Crystal, Case, Functional, Remark, Result
NH3 adsorbed on the nitrogen-terminated (10-11) face of epsilon-phase TaN, -, detailed balance with unit sticking on rev-vdW-DF2, this method missed its lab check on binding energies, "desorption rate constant at 200 °C, log10(k/s⁻¹) -1.3; desorption rate constant at 300 °C, log10(k/s⁻¹) 1.6; desorption rate constant at 400 °C, log10(k/s⁻¹) 3.6"
bare α-Al2O3(0001), "C atom (bonded to 3 H and N; one of 2 alike) of intact adsorbed HNMe2, coverage 0.73 per nm²", HSE06 ΔSCF on r2SCAN+rVV10 geometries, not checked against measurements, core-level C 1s binding-energy shift (relative to C bonded to 3 H and N in gaseous HNMe2) 0.33 eV
clean (0001) facet of Ru, "reaction Ru(PhEt)(Et-chd) → Ru(PhEt)* + Et-chd* (Ru(PhEt)(Et-chd) = (1-ethyl-1,4-cyclohexadiene)(ethylbenzene)ruthenium) at a full inhibitor layer of 3-hexyne (bound by hexyne → C6H9* + ½ H2; 3.2 per nm²), less one molecule per cell,, cell footprint 1.57 nm², gas pressure set to 10 Pa", transition-state theory on r2SCAN+rVV10, "not checked against measurements; from a constrained structure, not a true saddle; with estimated vibrations", Arrhenius activation energy for reaction from the adsorbed state (250 °C) 4.47 eV; log10(A / s⁻¹) for the reaction from the adsorbed state at 250 °C 15.0; log10 of the rate constant from the adsorbed state in s⁻¹ at 250 °C -28.0; log10 of the probability of reaction per gas-surface collision at 250 °C -41.5
am-InGaZnO4, "O atom (bonded to 3 In and 1 Ga; 3.57 Å from the defect) at an O vacancy holding one H (charge +1; as H on metal; the missing O was bonded to 1 In, 1 Ga and 1 Zn; nearest metals Ga at 2.0 Å, In at 2.3 Å, Zn at 2.5 Å, Ga at 2.8 Å and Ga at 3.2 Å)", r2SCAN meta-GGA, "not checked against measurements; a learned potential made the glass; without the cell's charged background, about 0.2 eV higher per unit of positive charge; with the core hole its sign may differ", O 1s XPS binding energy shift (initial-state approximation) referenced to the mean of all O sites in the defect-free film 0.38 eV; initial-state oxygen 1s core-electron binding energy minus that of the same atom without the defect 0.13 eV
gaseous Rh(C2H4)Cp, -, r2SCAN-D4//ωB97X-D3(BJ), -, relative energy of the triplet state (singlet taken as zero) 26.0 kJ/mol
beta-Ga2O3, "tellurium substitutional on oxygen (TeO), O site in a shell of 3 Ga, mean radius 1.91 Å, charge states +5 and +4 with net moments of 1 μB and 0 μB respectively", DD-r2SCAN, "it has rearranged away from the named sites; one charge is never the lowest (negative U); the same atoms are lower as another defect; an unsure charge correction; the host also self-traps holes; such barriers missed their lab check, and real ones can be far lower", "classical barrier to hole trapping by the defect in charge state +4, from configuration-coordinate curves 0.03 eV; nonradiative hole capture barrier in the Marcus approximation, charge state +4 before capture 0.02 eV"
amorphous SiOₓ with x = 1.5 (modelled as Si44O66), "reaction Si-Si + H2O → Si-OH + H-Si of one molecule with one Si-Si bond, at one 2.33 Å bond picked as typical, with the attacked Si bonded to 3 O and 1 Si, and the leaving Si to 1 O and 3 Si at angles of 104°, 108° and 114° to the bond", r2SCAN on r2SCAN+rVV10 geometries, "barely checked against measurements; the glass is a bond-switching model; other bonds change too; probably about 0.2 eV too low, to judge by coupled cluster on molecules; the highest of 2 saddles", TS energy (relative to the isolated molecule and bare glass) 2.16 eV; reaction barrier measured from the molecule's most stable state beside the bond 2.41 eV
amorphous SiO2 surface with Si-CH3 species at an areal density of 4.1 nm⁻², "C atom (in C11H20O2; bonded to 3 H and C; one of 6 alike) of reacted 2,2,6,6-tetramethyl-3,5-heptanedione (enol) (turned into C12H23O2 (with CH3 from the slab, on Si)), surface coverage 0.34 nm⁻²", r2SCAN ΔSCF on r2SCAN+rVV10 geometries, "its lab check passed, but had no case like this; one small patch, and a learned potential made the glass; other products may be lower", "C 1s BE (vs. E_vac of the adsorbate-free surface, one-point calibration to experiment) 289.29 eV"